Calculated properties

## FePtPd3Cu3 [Pmm2, no. 25]
GAM results
magnetic moment per atom: 0.52 μB/atom